First-principles data

ordered Zn0.5Cd0.5S0.25Se0.25Te0.5 (#38) (-2.4% biaxial strain in the (001) plane, other dimensions held) was studied in GGA-PBEsol, where its electron effective mass equals 0.08 m_e.

MgPb3S2Se2 (#160) was studied in OFR2, where its electron effective mass equals 0.26 m_e.